Simulation summary

Hf0.5Zr0.5O2 (Pca2₁) doped with Si at 6.25% of the cation sublattice, stress-free, Hf15Zr15Si2O64 SQS supercell, one configuration
functional: r²SCAN+rVV10
remark: not checked against measurements; uncertain, as one strain is very soft
VRH bulk modulus: 188 GPa
shear modulus (Voigt–Reuss–Hill average): 77 GPa

cobalt-doped HfO2 in the polar Pca2_1 phase, Co on 3.12% of cation sites with compensating V_O on 1.56% of O sites, stress-free, Hf31CoO63 SQS supercell, one configuration
functional: GGA-PBEsol
remark: not checked against measurements
VRH bulk modulus: 209 GPa
shear modulus (Voigt–Reuss–Hill average): 105 GPa